compound; space group; functional; arithmetic mean of the Voigt and Reuss shear moduli [GPa]; aggregate Young's modulus Y (VRH) [GPa]; elastic tensor component C11 [GPa]; elastic tensor component C12 [GPa]; elastic tensor component C13 [GPa]; elastic tensor component C33 [GPa]
trigonal Au2In2MgNa; P-3m1; PET-MAD-S 1.6 (machine-learned potential); 16.35; 44.06; 115.8; 77.12; 26.59; 39.40
tetragonal CuMg5Y; P4/mmm; PET-OMat-S (machine-learned potential); 21.50; 54.98; 59.63; 36.56; 28.16; 67.49